Simulation summary

| compound | symmetry | system | theory | result |
|---|---|---|---|---|
| intermetallic Zr3Ir | C2, No. 5 | Co_{Ir}, 1 in 8 | DFT-r2SCAN | lattice constant a 12.18 Å; lattice constant b 10.71 Å; lattice constant c 5.715 Å; mean distance from the doped site to its 8 nearest neighbours 2.749 Å; change in volume per atom -0.735 % |
| Nb2AsP | Cm, No. 8 | - | DFT-r2SCAN | lattice constant a 12.11 Å; lattice constant b 3.401 Å; lattice constant c 10.17 Å; β of the conventional cell 106.3 ° |
| Sr3Mg4Au4 | Immm | Ni substituting for Au (9-fold site), 1 in 12 | DFT-r2SCAN | lattice constant a 4.316 Å; lattice constant b 8.268 Å; lattice constant c 15.29 Å; mean distance from the doped site to its 9 nearest neighbours 2.918 Å; change in volume per atom -0.899 % |
| cobalt platinum nickel silicide (Co3Pt2NiSi3) | P3m1, No. 156 | - | DFT-PBEsol | lattice constant a 3.799 Å; lattice constant c 9.345 Å; density 10.09 g/cm³; mean distance to the nearest neighbour 2.287 Å; shortest distance between two atoms 2.212 Å |